Simulation summary

Formula & Space group & System & Theory & Remark & Result \\
\hline
a free-standing (110) film of 6 cation layers cut from rutile (P42/mnm) TiO2 & - & 2×1 cell, bare, doped with 1 Ba for Ti and 1 O vacancy per 38 Å² cell, dopants in the middle layers & r²SCAN+rVV10 & not checked against measurements; the k-mesh can miss a band edge & E_vac − E_VBM at the surface with the higher E_vac 7.77 eV; ionization energy of the surface with the lower vacuum level 7.11 eV; electron affinity (EA) at the higher-vacuum-level face 6.00 eV; electron affinity of the surface with the lower vacuum level 5.34 eV; calculated electronic band gap (counting any surface states) 1.77 eV \\
Hf_Ta in a-Ta39Al14N47 & - & average over sites & PBEsol on r²SCAN geometries & not checked against measurements; a learned potential made the glass & substitutional energy with respect to bulk hafnium and bulk tantalum -0.88 eV \\
α-cristobalite SiO2(101) with 4.9 Si-CH3 per nm² & - & etch step (*O)3Si(CH3) + HF(g) + NH3(g) → (*O)3SiF + CH4(g) + NH3(g) (HF replacing CH3, with NH3 as the proton's relay), 1.63 nm² cell & HSE06-D3(BJ)//r²SCAN+rVV10 & - & slab LUMO energy vs. vacuum after reaction, with any gas-phase product removed -0.82 eV \\
bare GaN(10-10) & - & ordered monolayer of the carboxylic acid C12H22O2 (R-COOH → RCOO* + H*, R = undec-10-enyl, H* on a surface anion), 4.06 molecules per nm², 2 per cell & optB88-vdW on rev-vdW-DF2 geometries & this kind of calculation missed its lab check; such changes were mostly too negative & change in work function after coating, taken as the vacuum-level step with band bending neglected -0.70 eV \\
amorphous HfO2 on amorphous InGa3Zn2O8 & - & O atom (bonded to 1 H at 0.96 Å and 2 Ga at 1.86 to 1.99 Å; bonded to the added H; 3.7 Å into the amorphous InGa3Zn2O8 from the interface) at an O vacancy with added H (charge +3; 4.2 Å into the amorphous InGa3Zn2O8 from the interface) in a stack & HSE06 ΔSCF & atoms' shifts narrowly missed their lab check; one small model of the interface; includes a wider rearrangement of the stack; atoms move off their sites; the passivant doesn't stay bonded at the defect & EB − ⟨EB⟩ for O 1s (average taken inside the amorphous InGa3Zn2O8 without the defect) 2.08 eV \\
CoSi2 & Fm-3m & La on Co's site & r2SCAN & not checked against measurements & solution energy of La relative to bulk La and bulk Co 4.72 eV \\
gallium(III) arsenide & - & H–vacancy complex (H_i–Vac_As), charge +2, C3v symmetry, local vibrational mode: the highest of 2, mainly a stretch of Ga-H & r2SCAN & - & harmonic wavenumber ν̃ 1641 cm-1; harmonic mode frequency ω (64-site supercell, Brillouin zone sampled at one point) 1626 cm-1; harmonic frequency with the defect's H replaced by D 1169 cm-1 \\
N2 interstitial in amorphous Ga-Zn oxide with a cation ratio of Ga:Zn = 2:1 & - & vs. gas-phase N2, Fermi level set to the CB edge & HSE06 (relaxed in HSE06) & a learned potential made the glass; not checked against measurements; without dispersion & σ(E_f) across void-adjacent sites for q = 0 0.36 eV \\
aqueous-phase Si–N bond breaking by HF in silicon nitride modeled by the Si(NHSiH3)2(NH2)-NHSiH3 cluster & - & extra explicit waters: 3, etchant: 1 M, mechanism: associative & ωB97M-V/SMD//B3LYP-D4 & this method missed its lab check & free energy of the adduct INT4 relative to the isolated reactants at 25 °C -11.5 kJ mol⁻¹; ΔG‡ of TS4 (Si–N bond scission) measured from the separated reactants at 25 °C -4.6 kJ mol⁻¹ \\
conversion of adsorbed Mo(acac)3 into adsorbed Mo(CH3C(O)CC(CH3)O)(acac)2 plus adsorbed H on Mo(110) covered beforehand with 24.0 B per nm² & - & 1.75 nm² cell, acac: acetylacetonate & harmonic transition-state theory on RPBE//rev-vdW-DF2 & the search may have missed a lower arrangement of the layer; may be too fast, as any rise to the separated fragments isn't counted & log10 of the probability of reaction per surface impingement from the gas at 300 °C -21.8 \\
amorphous Sc2O3 & - & one H2 molecule, at one cell's lowest site, centred 2.07 Å from the nearest atom of the undisturbed glass, closest contact H to O 1.84 Å & r²SCAN+rVV10 & not checked against measurements; a learned potential made the glass; for the intact gas, which may also react with the glass & binding energy of the dissolved species in the host (free gas as zero, negative if bound) 0.48 eV; change in zero-point energy on dissolution 0.22 eV \\
elementary step cyclo[CH(SiI)CHCHCHCH]* → (Cp)* + SiI* on Si/Ti-terminated (131) C54-TiSi2 in the a < b < c axis convention & - & - & r²SCAN+rVV10//rev-vdW-DF2 & not checked against measurements & energy change of the surface reaction, each species adsorbed on its own -1.40 eV \\
rearranged form of bare β-Ga2O3(010), then modified (O replaced by 2 Cl: 2.9 per nm²) & - & recoil ejection of Cl from the surface, kick along the outward normal to the Cl atom, which has 1 Cl-Ga bond to the surface and is outermost, 1.37 nm² cell at 0 K & r2SCAN & on a coarse k-mesh that may miss the band edges & calculated energy gap of the slab prior to the recoil event 2.08 eV \\
silicon & - & S–Au complex (S_Si–Au_Si), net spin moment: 2 μB for charge +1, 1 μB for charge 0 & r2SCAN & the spin is unsure; the carrier changes its orbital on the way; from an extrapolated curve; such barriers missed their lab check, and real ones can be far lower & classical hole-capture energy barrier from the crossing of the configuration-coordinate curves, initial charge 0 0.06 eV \\
diamond (carbon) & - & divacancy (V2) (Vac_C–Vac_C), net spin moment: 1 μB for charge -1, 0 μB for charge -2 & HISS & the spin is unsure; may be a broken-symmetry spin state; such values missed their lab check & reorganization energy in charge state -1, from the optimized geometry of charge state -2 0.11 eV; Huang–Rhys factor for lattice relaxation after the charge-state change -2 → -1, evaluated in charge state -1 1.3; effective vibrational energy ħΩ of the charge -1 state along the -1/-2 configuration coordinate 86 meV; reorganization energy in charge state -2, from the optimized geometry of charge state -1 0.10 eV; Huang–Rhys factor for lattice relaxation after the charge-state change -1 → -2, evaluated in charge state -2 1.2; effective vibrational energy ħΩ of the charge -2 state along the -1/-2 configuration coordinate 83 meV \\
protolytic ligand substitution of RuCl4(g) with HN(CH3)2(g) that produces Ru(N(CH3)2)Cl3(g) and releases HCl(g) & - & - & transition-state theory with Eckart tunneling on PBE0-D3(BJ)//ωB97X-D3(BJ) & the same calculation in ωB97M-V missed its lab check on rates; a ground state's spin is unsure & base-10 logarithm of the limiting high-pressure rate constant k∞ in cm³ molecule⁻¹ s⁻¹ at 100 °C -16.0; base-10 logarithm of the limiting high-pressure rate constant k∞ in cm³ molecule⁻¹ s⁻¹ at 200 °C -15.6; base-10 logarithm of the limiting high-pressure rate constant k∞ in cm³ molecule⁻¹ s⁻¹ at 300 °C -15.3; base-10 logarithm of the limiting high-pressure rate constant k∞ in cm³ molecule⁻¹ s⁻¹ at 400 °C -15.0 \\
bare cubic TaN(100), distorted & - & reaction HfCl3* → HfCl2* + Cl* (further dissociation; following HfCl4 → HfCl3* + Cl*; the grafted Hf is bonded to one N of the surface), 1.54 nm² cell & transition-state theory on RPBE//r²SCAN+rVV10 & not checked against measurements; its electronic state is in doubt; the ideal slab's distortion is peculiar to this cell & log10(k/s⁻¹) at 100 °C 4.9; log10(k/s⁻¹) at 200 °C 6.5; log10(k/s⁻¹) at 300 °C 7.6; log10(k/s⁻¹) at 400 °C 8.3 \\
amorphous mixed oxide of indium, gallium and zinc in the atomic proportions 3:2:1 & - & H atom (of a hydroxyl; nearest O at 0.994 and 1.68 Å; its O has Ga at 2.02 Å (which has 5 O), In at 2.17 Å (6 O), In at 2.21 Å (6 O)) at interstitial H (charge +1; as a hydroxyl; nearest metals Ga at 2.4 Å, Ga at 2.6 Å, Ga at 2.6 Å, In at 2.6 Å and In at 2.9 Å) & HSE06 on r²SCAN geometries & such values missed their lab check, which had only other elements; a learned potential made the glass & ²H quadrupole coupling C_Q (eQV_zz/h) 0.202 MHz; ηQ 0.06 \\
interstitial hydrogen near the 4H-SiC(0001)/Al2O3 interface & - & a-Al2O3 on 4H-SiC(000-1), C face, interface 2, 0.4 Å into the Al2O3, neighbours 1 C at q = +1, 1 C at q = -1 & TASK & one site in one model; includes a wider rearrangement of the stack; the H stays a proton, with its electrons on the stack's own atoms; the same calculation in HSE06 missed its lab check & effective Hubbard correlation energy U of the defect at charge 0 -4.00 eV \\
rutile-type TiO2 with 1 Ga on the Ti sublattice and 1 Cl on the O sublattice per 16-formula-unit cell & - & lowest-energy configuration found, relaxed at zero stress, space group Cm, ideal rutile axes a ≤ b, single domain, clamped, 0 K & LDA & the same calculation in r2SCAN+rVV10 missed its lab check; the rutile cell can't hold a distortion that may lower it; the cell is polar, so this may be a frozen ferroelectric's response; undoped rutile TiO2 comes out much too soft & lowest eigenvalue of ε(0) 65.7; intermediate principal component of the diagonalized static dielectric tensor 137; static dielectric constant εs (largest principal component) 360 \\
gas-phase dissociative electron attachment e⁻ + MnCp(C2H4)(CO)2 → Mn(C2H4)(CO)2⁻ + Cp & - & - & ωB97M-V//ωB97X-D3(BJ) & not checked against measurements; the double hybrid and the other functionals disagree; spin-contaminated & thermodynamic threshold (T = 0 K) 2.55 eV \\
oxygen-vacancy–hydrogen complex near the interface of an amorphous HfO2 film on amorphous In2O3 & - & d_int = 5.4 Å (in a-HfO2, from interface #1) & r2SCAN & one site in one model; the defect moves or rebonds away from this site; a lower structure may be missing; the passivant doesn't stay bonded at the defect; includes a wider rearrangement of the stack; not checked against measurements & hydrogen binding energy with respect to interstitial H 5.4 Å into amorphous HfO2 (positive = bound), Fermi level at the valence-band maximum of amorphous In2O3 0.14 eV; binding energy (positive if bound) relative to interstitial H 5.4 Å into the amorphous HfO2, Fermi level at mid-gap of amorphous In2O3 0.14 eV; binding energy versus interstitial H 5.4 Å into amorphous HfO2, positive if bound, n-type limit with EF at the a-In2O3 CBM 0.14 eV \\
an N vacancy with added O near the interface of Al2O3 on GaN(0001) & - & 0.9 Å into the GaN from interface 2, the N face, (000-1), of GaN against Al2O3 & HISS & one site in one model; shallow levels aren't counted & stable charge state across the GaN band gap 1 e \\
monoclinic ZrO2(-111) hydroxylated to 4.5 bridged OH groups/nm² & - & As atom (bonded to 3 H, and to Zr of the surface) of intact adsorbed AsH3, surface coverage 0.75 nm⁻² & r²SCAN ΔSCF on r²SCAN+rVV10 geometries & its lab check passed, but had no case like this; its calibration, in a metal, may not carry over & As 3d5/2 binding energy (referenced to the vacuum level of the adsorbate-free surface, calibrated to one measured line) 47.99 eV \\
HfSiO4 & I41/amd & Fe on Si's site, with the pure elements as reservoirs & HSE06 & a hybrid suits this metal reservoir poorly; not checked against measurements & formation energy (EF = Eg/2) 4.60 eV; lowest-formation-energy charge state at midgap -1 e; formation energy in the +2 charge state with the Fermi level at the valence band maximum 5.00 eV; formation energy in the +1 charge state with the Fermi level at the valence band maximum 5.11 eV; formation energy in the 0 charge state with the Fermi level at the valence band maximum 6.25 eV; formation energy in the -1 charge state with the Fermi level at the valence band maximum 8.22 eV \\
Si–Si bond rupture in aqueous medium with F⁻ as the etching species (silicon represented by the cluster SiH(SiH3)2–SiH3) & - & 1 further explicit water, etchant at 1 mol/L, associative path & r²SCAN-D4/SMD//B3LYP-D4 & this method missed its lab check; no saddle was found, so a constrained structure stands in for it; with so few waters the separated reactants lie too high, so the etchant seems too reactive & ΔG_TS1 relative to the sum of the isolated reactants (Si–F bond making, T = 25 °C) 20.9 kJ mol⁻¹ \\
LaF3 bulk & P-3c1 & etch reaction LaF3(s) + 2 Htfac(g) → LaF(tfac)2(g) + 2 HF(g) (tfac = trifluoroacetylacetonate) & r²SCAN+rVV10 & - & overall reaction energy per removed atom 3.86 eV \\
aqueous oxidation of the Si-B bond of SiH2(OH)-BH3⁻ (a cluster model of boron-doped silicon) by H2O2 with NH3 & - & cluster + 3 explicit waters, 1 mol dm⁻³ etchant as a preassociated complex, competing non-lowest path, multistep oxidation & ωB97M-V/C-PCM//B3LYP-D4 & this method missed its lab check & activation free energy at 25 °C (largest rise from the reactants or any earlier minimum) 119.3 kJ mol⁻¹ \\
amorphous Ga-Zn oxide (Ga:Zn = 5:1) & - & O atom (neighbours Ga at 1.93 Å (which has 5 O), Ga at 1.94 Å (4 O), Ga at 1.97 Å (3 O), Zn at 2.25 Å (6 O); 2.79 Å from the defect) at an O vacancy holding one H (charge -1; as H on metal; the missing O was bonded to 3 Ga; nearest metals Ga at 1.6 Å, Ga at 1.7 Å, Ga at 2.1 Å, Ga at 3.2 Å and Ga at 3.6 Å) & r2SCAN & such values missed their lab check; a learned potential made the glass; metals trap two of the electrons & C_Q(¹⁷O) 2.08 MHz; ηQ 0.65 \\
amorphous In-Ga-Zn oxide (In:Ga:Zn = 3:1:1) & - & In atom (bonded to 5 O at 2.08 to 2.20 Å), defect-free, quenched sample 6 & r²SCAN with semicore states & such values missed their lab check, which had only other elements; a learned potential made the glass & quadrupole coupling constant C_Q of ¹¹⁵In 177 MHz \\
MgZnO2 (Pmc21) with Sn on 6.25% of the Mg sites (1.3×10²¹ cm⁻³) & - & ordered alloy, periodic array of neutral dopants, at the undoped r2SCAN lattice, no spin-orbit coupling & LAK on r²SCAN geometries & not checked against measurements & calculated band centre of the second-lowest impurity band in the band gap above the VBM 1.58 eV; calculated lowest energy of the second-lowest impurity band in the forbidden gap, measured from the valence-band maximum 1.38 eV; calculated E_top(second-lowest impurity band, in gap) − E_VBM 1.62 eV; filling of the second-lowest impurity band in the gap 100 %; share on Sn of the second-lowest impurity band in the gap 31 %; share on Sn's neighbours of the second-lowest impurity band in the gap 52 % \\
Ta2O5 (amorphous, 4.7 surface OH per nm²) & - & surface O atom (bonded to 2 Ta, and to Al of the adsorbate; 2.5 Å below the adsorbate-free surface's top heavy atom) beside the adsorbed product of the step O-H* + O-AlMe2* → (O)2AlMe* + CH4 (earlier: AlMe3 monomer binds at O-H and loses Me as CH4), surface coverage 0.79 nm⁻² & r²SCAN on r²SCAN+rVV10 geometries & one small patch, and a learned potential made the glass; the surface is metastable, as it has a lower form; the product may have lower forms & ground-state QTAIM charge of O -1.31 e; net Bader charge of the core-ionized oxygen atom, core-hole charge included -0.79 e \\